At the r²SCAN+rVV10//rev-vdW-DF2 level, the reaction Si3H8* → SiH3SiHSiH3* + H* on Co/Si-terminated CoSi(100) precovered with 1.3 iPr-amd per nm² (1.56 nm² cell, iPr-amd: N,N'-diisopropylacetamidinate) (remark: the same calculation in rev-vdW-DF2 missed its lab check on clean surfaces' barriers; the slab's lower magnetic state isn't used; the clean surface's cell may differ in width; the clean surface's value is doubtful) shows an E_TS(covered) − E_TS(clean), both relative to the gas phase of 0.22 eV.
At the HSE06 on r²SCAN geometries level, a Ga atom (bonded to 4 O; 2.99 Å from the defect) at an O vacancy (charge +2; the missing O was bonded to 3 Zn; nearest metals Zn at 1.8 Å, Zn at 1.9 Å, Ga at 3.0 Å, Ga at 3.1 Å and Ga at 3.2 Å) in amorphous Ga-Zn oxide (Ga:Zn = 1:2) (remark: such values missed their lab check; a learned potential made the glass; includes a lasting rearrangement of the glass) shows a ⁷¹Ga quadrupole coupling constant (C_Q) of 27.0 MHz.